B3LYP-D4/C-PCM predicts that the first intermediate in the aqueous cleavage of the Si-O bond of SiF3-OZr(OH)3 (a cluster model of a silicate of Zr) by acid hydrolysis with H3O⁺ (3 further explicit waters, etchant at 1 mol/L, associative path; at this point: adduct) has a d(Si–O) for the bond to the leaving group of 1.649 Å.

B3LYP-D4/C-PCM predicts that the second transition state in the aqueous cleavage of the Si-O bond of Si(OH)3-OSi(OH)2F (a cluster model of SiO2) by H3PO4 (3 further explicit waters, etchant at 1 mol/L, associative path; at this point: H transfer) has a d(Si–O) for the bond to the leaving group of 1.659 Å and a magnitude of the imaginary vibrational frequency of 474 cm^-1.